{"formula": "Zn₄Cu₄Ca", "case": "film with its surfaces parallel to the (101) planes, ~11 Å thick, indexed on the ordered crystal's axes, outermost Cu replaced by Au", "xc": "GGA-PBEsol", "density of states within about 0.2 eV of the Fermi level [states/eV per atom]": 0.432}
{"formula": "LaCa₂SbO₆", "sg": "P2₁/c, monoclinic", "case": "(001) facet, 4.1 Å slab", "xc": "HISS+SOC", "calculated smallest direct gap [eV]": 3.874}
{"formula": "TlLiCl₄", "sg": "C2/m, monoclinic", "case": "2D form, 1 ML", "xc": "DFT-LDA", "ionization energy [eV]": 8.08}
{"formula": "B20 CoSi", "sg": "P213", "case": "Ag substituting for Si, 1 in 16", "xc": "PBEsol+SOC", "remark": "doubtful: the moment doesn't fit the electron count, so bands are partly filled on this k-mesh", "calculated gap between filled and empty levels [eV]": 0.000}
{"formula": "Sc₈Se", "sg": "P6̄2m, hexagonal", "xc": "vdW-DF3-opt2", "density of states within about 0.4 eV of the Fermi level [states/eV per atom]": 1.223}
{"formula": "wolframite InTaO4", "sg": "P2/c", "case": "(001) surface, 10.3 Å film", "xc": "TPSS", "electron affinity [eV]": 3.76}
{"formula": "MoO₂", "sg": "Fm3̄m, cubic", "case": "(111) facet, 8.5 Å slab", "xc": "r²SCAN+D3(BJ)-ATM", "electron affinity [eV]": 4.17}
{"formula": "Ta₂CuO₆", "sg": "Immm, orthorhombic", "experiment": "Ta2CuO6 (phase not stated): band gap 2.4 eV", "xc": "HISS", "remark": "doubtful", "calculated widest gap near the Fermi level [eV]": 3.992}
{"formula": "SnNi₅", "sg": "Cmmm, orthorhombic", "case": "(100) facet, 7.3 Å slab", "xc": "GGA-PBEsol", "mean distance to the nearest neighbour [Å]": 2.424, "distance between the film's outermost nuclei [Å]": 5.927, "shortest distance between two atoms [Å]": 2.363}
{"formula": "NbSe₄", "sg": "P4/mcc, tetragonal", "xc": "PET-OMat-S (machine-learned potential)", "formation energy [eV/atom]": -0.54}
{"formula": "Rh₂Mg₂Sr", "sg": "I4/mmm, tetragonal", "case": "calcium-for-magnesium substitution (CaMg), dopant: Ca, 25%", "xc": "HSE12s", "density of states within about 0.4 eV of the Fermi level [states/eV per atom]": 0.316}
{"formula": "ScSeCl", "sg": "Pmmn", "xc": "evGW0@r²SCAN", "calculated band gap [eV]": 3.25}
{"formula": "Y8GeP3S4", "sg": "R-3m", "xc": "r²SCAN", "lattice constant a [Å]": 7.978, "lattice constant c [Å]": 19.52}
{"formula": "Ge₂Si", "sg": "Pmm2, orthorhombic", "xc": "HSEsol+SOC", "calculated widest gap near the Fermi level [eV]": 0.725, "calculated gap between filled and empty levels [eV]": 0.725}
{"formula": "pyrite-type SnN₂", "xc": "HSE", "calculated band gap [eV]": 2.43}
{"formula": "Sb₂Se₃", "sg": "P2₁/c, monoclinic", "case": "2D form, 1 ML", "experiment": "Sb2Se3 (Pnma): electron affinity 4.15 eV", "xc": "vdW-DF-C09", "electron affinity [eV]": 3.77}
{"formula": "In₃Au", "case": "film with its surfaces parallel to the (100) planes, with a thickness of about 10 Å", "xc": "GGA-PBEsol", "work function [eV]": 4.03}
{"formula": "beta-Ge3N4", "sg": "P63/m", "case": "(10-10) surface, 13.9 Å film", "xc": "HSE", "electron affinity [eV]": 5.06}
{"formula": "Cu₂BaTe₂", "sg": "Pnma, orthorhombic", "case": "(010) facet, 4.4 Å slab", "xc": "BEEF-vdW", "electron affinity [eV]": 2.99}
{"formula": "Sn₂CuPdLa", "sg": "Cmme, orthorhombic", "xc": "SG4", "density of states within about 0.4 eV of the Fermi level [states/eV per atom]": 0.456}
{"formula": "Sn₃CuCo", "sg": "P6₃mc, hexagonal", "xc": "r²SCAN", "volume [Å³/atom]": 19.3}
{"formula": "AgFe₂S₃", "sg": "Cmce, orthorhombic", "xc": "mBEEF", "density of states within about 0.4 eV of the Fermi level [states/eV per atom]": 0.619}
{"formula": "W₂NbTa", "sg": "F4̄3m, cubic", "case": "titanium-for-niobium substitution (TiNb), 1 of 8 replaced", "xc": "r²SCAN", "density of states within about 0.4 eV of the Fermi level [states/eV per atom]": 0.730}
{"formula": "TlMgCsF₄", "sg": "I4mm, tetragonal", "xc": "HSE", "calculated band gap [eV]": 5.57}
{"formula": "ZrHfSbAs", "sg": "P6̄m2, hexagonal", "case": "(112̄0) facet, 3.9 Å slab", "xc": "HSE", "calculated band gap [eV]": 0.00}
{"formula": "MnS₂", "sg": "Pm, monoclinic", "case": "neutral sulfur monovacancy (VS) (site 2 of 4), in the manganese-rich limit, using a cell of 24 atoms", "xc": "MACE-MPA-0 (machine-learned potential)", "remark": "doubtful: it includes the strain energy of another functional's geometry", "formation energy [eV]": -0.13}
{"formula": "Sc3ZrO6", "sg": "P21/m", "case": "As substituting for O (site 2 of 6), 1 in 24", "xc": "r²SCAN", "lattice constant a [Å]": 8.905, "lattice constant b [Å]": 3.176, "lattice constant c [Å]": 8.680, "mean distance from the doped site to its 4 nearest neighbours [Å]": 2.505, "change in volume per atom [%]": 5.343}
{"formula": "Nb₃Ta₃Hf₂C₈", "sg": "C2/m, monoclinic", "case": "nitrogen-for-carbon substitution (NC) (next to 1 Hf, 2 Nb and 3 Ta), dopant: N, 6.25%", "xc": "HSE", "density of states within about 0.4 eV of the Fermi level [states/eV per atom]": 0.249}
{"formula": "rhombohedral Bi2Se3", "sg": "R-3m", "xc": "DFT-LDA", "calculated gap between filled and empty levels [eV]": 0.106}
{"formula": "TeO₂", "sg": "Ima2, orthorhombic", "experiment": "TeO2 (amorphous): optical gap 3.79 eV (bulk glass)", "xc": "HSE", "calculated widest gap near the Fermi level [eV]": 3.693, "calculated gap between filled and empty levels [eV]": 3.693}
{"formula": "TiZrSe₄", "sg": "P2/m, monoclinic", "case": "bismuth-for-titanium substitution (BiTi), 1 of 4 replaced", "xc": "PET-OMAD-S (machine-learned potential)", "remark": "doubtful: it includes the strain energy of another functional's geometry", "substitution energy [eV]": 3.00}
{"formula": "Rb₂PoBr₆", "sg": "Fm3̄m, cubic", "case": "(111) facet, 18.7 Å slab", "xc": "HSE", "ionization energy [eV]": 6.99}